Simulation summary

SrAl₂Sb₂ in R3̄m, p-type conduction / r²SCAN + spin-orbit coupling (remark: The undoped crystal's own electrons and holes change the coefficient by 10 μV/K or more up to 10¹⁸ per cm³ at 300 K, up to 10¹⁹ at 600 K and up to 10¹⁹ at 900 K, and the second set's often at heavier doping and lower temperature too. Those values, of which some even have their sign reversed, hang on the gap, and on giving electrons and holes the same relaxation time. r2SCAN usually makes a gap too narrow. HSE06 gives these bands a gap of 0.29 eV) / Seebeck coefficient at 900 K (doping 1e+19 per cm³) 0 μV/K
Ti₂MoMn in P4/mmm / r²SCAN + spin-orbit coupling / magnetic anisotropy constant 0.48 MJ/m³ / magnetic anisotropy energy 0.19 meV per magnetic atom
Sr₂AgAu₆Si in C2/m / r2SCAN / field gradient's asymmetry (Si) 0.31
SrMo₃O₆(PO₄)₂ in P2₁/m, at a temperature of 600 K / r²SCAN+U / lattice thermal conductivity (b) 1.7 W/(m K) / lattice thermal conductivity (c) 1.4 W/(m K)
ZrTi₂O in Cmmm, neutral vacant Zr site (Va_Zr), Zr-rich growth conditions / r2SCAN (remark: ends as Ti on Zr's site beside a vacancy of Ti) / change of net moment 0.0 μB
Ba₄O₃ in P4̄3m, F substitutional on O (F_O), Δμ at the growth limit of lowest defect ΔHf / r²SCAN+rVV10 with HSE06 band edges / formation energy with Fermi level in mid gap 0.22 eV
PbTe(110) covered by La₂Hf₂O₇(110) / r²SCAN+rVV10 with HSE06 band edges (remark: this method missed its lab check) / conduction offset (film less substrate) 1.83 eV
CuScHfSe₄ in Imma, Nb substitutional on Hf (Nb_Hf) / HSE06 / transition level above valence band (+1/0) 0.03 eV / transition level below conduction band (+1/0) 0.56 eV / transition level above valence band (0/-1) 0.55 eV / transition level below conduction band (0/-1) 0.03 eV